Simulation summary

| crystal | space group | method | remark | result |
|---|---|---|---|---|
| La4RhAu2In | R-3m | r2SCAN | doubtful: two programs disagree under PBEsol | min. La–1NN distance 2.872 Å |
| La4RhAg3 | Pmm2 | r2SCAN | doubtful | min. La–1NN distance 2.615 Å |
| LaZnHfAs3 | P21/m | r2SCAN | - | min. La–1NN distance 3.018 Å; longest La bond length in the first coordination shell 3.193 Å |
| La₅Nb₂O₁₂ | No. 12 | r2SCAN | - | min. La–1NN distance 2.415 Å; longest La bond length in the first coordination shell 2.567 Å |